First-principles data

- OsSe2Br12 (C2/m): r²SCAN+rVV10 convex hull distance ΔE_hull 2 meV per atom, energy of cohesion 2.29 eV/atom, mass density 4.75 g/cc, formation energy with SOC -0.180 eV/atom
- Pt6NbTi (P4/mmm): DFT-r2SCAN ρλ along the worst axis 16.6 ×10⁻¹⁶ Ω m²